According to r2SCAN ΔSCF on r2SCAN+rVV10 geometries, a surface Ta atom (bonded to H and 5 N; 0.5 Å below the adsorbate-free surface's top heavy atom) beside reacted HF (split into F (on Ta) and H (on Ta)) on uncovered, distorted (100) face of TaN in its cubic phase (adsorbate coverage of 0.65 per nm²) (remark: its lab check passed, but had no case like this; the thin slab distorts; the surface is metastable, as it has a lower form; the slab is probably too thin, so it may be 0.4 eV off; other products may be lower) has an EB(Ta 4f7/2) − EB(substrate Ta 4f7/2) of -0.24 eV, a Ta 4f7/2 XPS shift due to initial-state effects, measured from the substrate's own peak of -0.38 eV and a final-state term of ΔEB(Ta 4f7/2) relative to the substrate peak of 0.14 eV.